| formula | theory | remark | result |
|---|---|---|---|
| amorphous Ta61Ti28Hf11 oxide | r2SCAN+rVV10 | a learned potential made the glass | density d 6.87 g/cm^3 |
| Se0.4Sb0.29Ge0.21In0.1 glass | r2SCAN+rVV10 | a learned potential made the glass | volumetric mass density 5.443 g/cm^3; E 31.082 GPa; average number of nearest neighbors per atom 3.163; avg. bond length 2.666 angstrom; energy of formation -0.149 eV per atom |
| amorphous Ge21Sb5Te74 | r2SCAN+rVV10 | a learned potential made the glass | volumetric mass density 5.504 g/cm^3; E 19.667 GPa; average number of nearest neighbors per atom 2.603; avg. bond length 2.736 angstrom; energy of formation 0.057 eV per atom |
| amorphous Sn67In24Zn9 oxide | r2SCAN+rVV10 | a learned potential made the glass | density d 6.62 g/cm^3 |